Formula & Space group & Method & Result \\
\hline
CdGe$_2$O$_5$ & P-1, No. 2 & r2SCAN shifted to the HSE06 gap & index of refraction at 589 nm along a principal axis tilted 53° from b 1.90; refractive index n for 589 nm light polarised at 43° to the c axis 1.93; real part of the refractive index at 589 nm with the electric field 40° off the a axis 1.95 \\
Rb$_4$U$_5$O$_{16}$Cl$_2$ & P2$_1$/c, No. 14 & r2SCAN shifted to the HSE06 gap+SOC & real part of the refractive index at 589 nm with the electric field 22° off the a axis 1.90; refractive index n for 589 nm light polarised at 48° to the c axis 1.91; real part of the refractive index for E ∥ b at 589 nm 1.92 \\
CsTlTe$_2$ (cesium thallium telluride) & I4/mcm, No. 140 & r2SCAN+rVV10 shifted to the HSE06 gap & real part of the refractive index at 589 nm with the electric field perpendicular to c 3.94; index of refraction for c-polarized light (589 nm) 4.23 \\
Rb$_3$Pb$_2$I$_2$Br$_5$ & I4/mmm, No. 139 & r2SCAN+rVV10 shifted to the HSE06 gap & real part of the refractive index at 589 nm with the electric field perpendicular to c 2.17; index of refraction for c-polarized light (589 nm) 2.16 \\